Computed values

| crystal | space group | case | functional | remark | result |
|---|---|---|---|---|---|
| La3Al | Pm-3m | - | PET-OMAD-S (machine-learned potential) | - | lowest ω_opt(Γ) (< 0 if imaginary) 29.54 cm-1 |
| AgCs₃F₆ | P1̄ | external pressure of 4 GPa | PBEsol | doubtful: the cells may be in different spin or electronic states, so their differences needn't come from the stated change | mass per unit volume 5.329 g/cm3; mean nearest-neighbour distance 2.324 angstrom; average of the 6 shortest interatomic distances from the Ag site 2.115 angstrom |
| Sr2GeSiN4 | I-4 | on the lattice of Ca2GeSiN4 | HSE06 | - | calculated Eg 5.1 eV |
| AlBeInS₃Se | P1 | - | HSE06 | - | formation enthalpy -1.0 eV per atom |
| Al₃AsSb₂ | P6₃mc | - | PBEsol | - | volume 27 Å^3/atom |
| Y2CuZnBi2O2 | P-4m2 | - | r2SCAN | without LO-TO splitting | top zone-centre optical mode 492 cm-1 |
| AuCu6Zn | P4/mmm | - | TPSS | - | DOS within ~0.2 eV of EF 0.262 states/eV per atom |
| Bi₂F₂STe | P3m1 | - | optPBE-vdW | - | electron band mass 0.47 mₑ |